We ran r²SCAN on CaZrTeO6 (No. 149) and found that its energy of formation is -2.58 eV/atom.
We ran PET-MAD-S 1.6 (machine-learned potential) on Ge13Si3 (R3m) and found that its energy of formation is 0.01 eV/atom.
We ran PBEsol on TiVCrN3 (P3m1) (remark: doubtful) and found that its energy of formation is -1.20 eV/atom.
We ran optB86b-vdW on Ba2PbGeO6 (No. 123) and found that its energy of formation is -2.13 eV/atom.
When Nb15Co (No. 65) is calculated with HSE06 (remark: doubtful: it includes the strain energy of another functional's geometry), the energy of formation is 0.05 eV/atom.
We ran r²SCAN on Pb2HfNbSe6 (P4/mmm) and found that its energy of formation is -0.66 eV/atom.
When TaMoN2 (Pmm2) (Pmm2 order with 17% unlike pairs) is calculated with rev-vdW-DF2 (remark: doubtful: it includes the strain energy of another functional's geometry), the energy of formation is -0.99 eV/atom.
When Sc2GeO4 (No. 227) is calculated with PBEsol, the energy of formation is -2.80 eV/atom.
When La3Y2AlO9 (No. 156) is calculated with r²SCAN, the energy of formation is -3.48 eV/atom.
When Zn7Al (No. 225) is calculated with HSE06, the energy of formation is 0.04 eV/atom.
When YPt3Ge (No. 99) is calculated with PBEsol, the energy of formation is -0.91 eV/atom.
When CoNi3GeSi3 (No. 146) is calculated with SevenNet-l3i5 (machine-learned potential), the energy of formation is -0.42 eV/atom.